We ran r2SCAN+rVV10 on Y-doped polar orthorhombic Hf0.5Zr0.5O2 (Pca2₁) with Y on 6.25% of cation sites and charge-compensating vacancies on 1.56% of O sites ((001) film, in-plane biaxial strain -1%, a single quasi-random Hf15Zr15Y2O63 configuration) and found that its crystallographic density is 8.126 g/cc and its effective polar vibrational mode frequency is 312 cm^-1.

We ran harmonic transition-state theory on RPBE//rev-vdW-DF2 on Ru(PF3)* dissociation into Ru* and PF3* on P-precovered Ru(0001) (5.9 P/nm²) (surface cell area 1.02 nm²) (remark: the surface itself rearranges; the barrier may be too low, as DFT didn't follow the whole path) and found that its log10 kf(200 °C) in s⁻¹ is -0.7, its log10 kf(300 °C) in s⁻¹ is 1.8 and its log10 kf(400 °C) in s⁻¹ is 3.6.

When a gain peak (mostly the Si-H stretch of SiH bonded to three Si) in the infrared difference spectrum (after less before, reacting groups only, field normal to the surface, 20 cm-1 line width) of the step Si-H* + SiMe3Cl → Si-SiMe3* + HCl on Si(100)-(2×1), with one H on each dimer atom (1.2 nm² cell) is calculated with r2SCAN+rVV10 (remark: the product may have lower forms), the harmonic wavenumber is 2181 cm^-1.

We ran CCSD(T)//ωB97X-D3(BJ) on the gas-phase electron-impact dissociative ionization VO2Br + e⁻ → O⁺ + VOBr + 2e⁻ (remark: not checked against measurements; some of this molecule's thresholds have a large triples correction) and found that its 0 K thermochemical threshold energy is 19.29 eV.